hexagonal V2SiN2S2 [#187] / MACE-MPA-0 (machine-learned potential) / formation enthalpy -0.77 eV per atom